{"compound": "LiVRhTl", "space_group": "F-43m", "method": "r2SCAN meta-GGA", "remark": "without LO-TO splitting", "top zone-centre optical mode [cm⁻¹]": 397}
{"compound": "FePd4Mn4", "space_group": "C2/m", "method": "DFT (PBEsol)", "remark": "not the ground state; without LO-TO splitting", "top zone-centre optical mode [cm⁻¹]": 249}
{"compound": "CuPTe3", "space_group": "Cmc21", "method": "DFT (PBEsol)", "remark": "without LO-TO splitting", "top zone-centre optical mode [cm⁻¹]": 237}
{"compound": "Mg4Nb2O9", "space_group": "P63/m", "method": "SevenNet-l3i5 (machine-learned potential)", "remark": "without LO-TO splitting", "top zone-centre optical mode [cm⁻¹]": 794}
{"compound": "SrLaRu2Ge2", "space_group": "P4mm", "method": "HISS", "remark": "without LO-TO splitting", "top zone-centre optical mode [cm⁻¹]": 269}
{"compound": "HfMoW2O10", "space_group": "Cm", "method": "MACE-MPA-0 (machine-learned potential)", "remark": "without LO-TO splitting", "top zone-centre optical mode [cm⁻¹]": 874}
{"compound": "Fr2SnH6", "space_group": "P-3m1", "method": "DFT (PBEsol)", "remark": "without LO-TO splitting", "top zone-centre optical mode [cm⁻¹]": 1516}
{"compound": "TiTaNiGe5", "space_group": "P4/mmm", "method": "SevenNet-0 (machine-learned potential)", "remark": "without LO-TO splitting", "top zone-centre optical mode [cm⁻¹]": 258}